Calculated properties

With r²SCAN+rVV10, we obtain for Ba2ThSn2P4 in P-3m1 an average volume per atom of 28.4 A^3/atom.
Calculations on Y3SiO5N in Cmc21 with r²SCAN yield an elastic shear modulus of 75 GPa and an E-modulus of 193 GPa.
With r²SCAN, we obtain for LuYCu2O4 in R-3m a DOS effective mass of electrons m_de of 0.76 m0, a hole density-of-states effective mass of 14.19 m0, a ⟨m_h*⟩ (r²SCAN) of 3.01 m0, a closest approach in energy of the next band to the lowest conduction band in the vicinity of the CBM of 1.03 eV, a minimum directional electron effective mass of 0.52 m0 and a heaviest principal electron mass of 0.95 m0.
Calculations on LaPtGa in Pnma with r²SCAN+rVV10 yield an elastic shear modulus of 28 GPa and an E-modulus of 77 GPa.